Calculations on Au4 Cu2 In1 Zn1 (No. 166) with DFT-r2SCAN yield an elastic constant (C11) of 189 GPa, an elastic constant (C12) of 123 GPa, an elastic constant (C13) of 106 GPa, an elastic constant (C33) of 174 GPa, an elastic constant (C44) of 15.3 GPa and an elastic constant (C14) of -23.2 GPa.
Calculations on Gd1 Se4 Si1 Tl1 (No. 4) with r2SCAN+rVV10 yield an electron effective mass of 4.00 electron masses.
Calculations on Rb₂NaZn₂H₅C₄O₁₄ (No. 14) with r2SCAN+rVV10 shifted to the HSE06 gap yield a refractive index at long wavelengths of 1.59, an electronic permittivity of 2.54, a refractive index at 589 nm of 1.61, a birefringence at long wavelengths of 0.118, a birefringence at 589 nm of 0.123 and a Abbe number of 70.
With r2SCAN+rVV10, we obtain for Nb1 Se4 Ti1 (No. 12) an elastic constant (C44) of 40.3 GPa, an elastic constant (C55) of 27.6 GPa, an elastic constant (C66) of 26.6 GPa, an elastic constant (C15) of -4.3 GPa, an elastic constant (C25) of -9.2 GPa and an elastic constant (C35) of -28.3 GPa.
With r2SCAN+rVV10, we obtain for Rb2KIrBr6 (Fm-3m) a nearest neighbours (Ir–Br) of 2.48 Å, a nearest neighbours (K–Br) of 3.01 Å and a nearest neighbours (Rb–Br) of 3.89 Å.
With r2SCAN + spin-orbit coupling, we obtain for Ag1 Cu3 In4 Te8 (No. 1) a valence spin splitting of 0.00 meV, a valence spin splitting coefficient α of 0.15 eV Å, a conduction spin splitting of 0.00 meV and a conduction spin splitting coefficient α of 0.18 eV Å.
With DFT-r2SCAN, we obtain for Ga16 Ir3 Y4 (No. 123) a unscreened plasma energy of free electrons of 2.87 eV, a least unscreened plasma energy over polarisations of 1.94 eV, a lowest plasmon of 14.87 eV, a sunlight absorbed by an opaque piece of 44 %, a daylight through a 10 nm film of 17 % and a width of hyperbolic range of 0.00 eV.
Calculations on Ba1 Pb1 Se2 (No. 25) with r2SCAN+rVV10 shifted to the HSE06 gap yield a refractive index at 589 nm (along a) of 3.74, a refractive index at 589 nm (along b) of 4.15 and a refractive index at 589 nm (along c) of 3.40.
With DFT-r2SCAN, we obtain for RbNaCeF6 (P-31c) a mean Bader charge (Rb) of 0.93 e, a mean Bader charge (Na) of 0.91 e, a mean Bader charge (Ce) of 2.62 e and a mean Bader charge (F) of -0.74 e.
Calculations on C₁₆H₂₀O₃ (No. 2) with r2SCAN+rVV10 yield an electron density of states mass of 6.5 m_e, an effective density of conduction states at 300 K of 4.2e+20 per cm³, a distance to the next conduction band of 0.28 eV, a hole mass of 4.7 m_e, a hole density of states mass of 4.0 m_e and an effective density of valence states at 300 K of 2e+20 per cm³.
Calculations on Zr6BBi2 (P-62m) with DFT-r2SCAN yield an absorption of a small sphere in water (400 to 700 nm) of 13 μm²/μm³ and an absorption of a small sphere in water (700 to 1350 nm) of 4.1 μm²/μm³.
Calculations on Na4 O8 Pd3 Rh1 (No. 12) with DFT-r2SCAN yield an electrons per atom (filled shells, Pd 4d) of 8.3, a band centre from the Fermi level (filled shells, Pd 4d) of -3.08 eV, an electrons per atom (filled shells, Rh 4d) of 7.0, a band centre from the Fermi level (filled shells, Rh 4d) of -3.33 eV, an electrons per atom (filled shells, O 2p) of 5.0 and a band centre from the Fermi level (filled shells, O 2p) of -3.81 eV.
With DFT-r2SCAN, we obtain for Ag1 As1 Pd2 (No. 123) an electrons per atom (filled shells, Pd 4d) of 9.3, a band centre from the Fermi level (filled shells, Pd 4d) of -2.97 eV, an electrons per atom (filled shells, Ag 4d) of 9.9, a band centre from the Fermi level (filled shells, Ag 4d) of -4.45 eV, an electrons per atom (filled shells, As 4s) of 1.8 and a band centre from the Fermi level (filled shells, As 4s) of -10.96 eV.
Calculations on Ge2 In1 Y1 (No. 123) with DFT-r2SCAN yield a width of hyperbolic range of 0.00 eV and a mean interband ε2 from 800 to 2500 nm of 44.
With DFT-r2SCAN, we obtain for Ga1 Zn2 Zr3 (No. 65) a shear modulus of 30.8 GPa, a Young's modulus of 84.6 GPa, a Poisson ratio of 0.37, a density of 7.12 g/cm³, a hydrostatic bulk modulus of 111 GPa and a universal anisotropy index of 13.
Calculations on Pd2 Pt4 Ta1 (No. 12) with DFT-r2SCAN yield a mean interband ε2 from 800 to 2500 nm of 63.